DFT results

Formula; Symmetry; Method; Remark; Formation energy [eV per atom]
O1 S1 Se6 Si4; Cm; r2SCAN; doubtful: it includes the strain energy of another functional's geometry; -0.78
Co8 In3 Mn4 Zn1; Pm-3m; MACE-MPA-0 (machine-learned potential); -; 0.05
Ag2 Be1 S4 Sn1; I-4; r2SCAN; -; -0.57
Hg1 S3 Se2 Zn4; Imm2; PET-OMat-S+D3(BJ) (machine-learned potential); -; -0.64